When the band of the Si-O stretch of O bonded to Hf and Si (mixed with the Hf-O stretch of O bonded to Hf and Si; one mode per cell) at the reacting site after the step Hf-O-H* + AlMe3 → Hf-O-AlMe2* + CH4 (earlier: HfCl4 binds at O-H and loses Cl as HCl, then H2O replaces the grafted group's Cl with OH, releasing HCl (three times)) on Q³ α-cristobalite SiO2(101) surface (4.9 SiOH nm⁻²) (in-plane cell area of 1.6 nm²) is calculated with r2SCAN+rVV10 (remark: such values missed their lab check in r2SCAN+rVV10; the product may have lower forms), the band position (harmonic approximation) is 1026 cm⁻¹ and the harmonic wavenumber ν̃ of the deuterated analogue (D instead of H) is 1030 cm⁻¹.